crystal & symmetry & method & E_form [eV per atom] \\
\hline
orthorhombic intermetallic La2Cu2Cd & Immm & GGA-PBEsol & -0.21 \\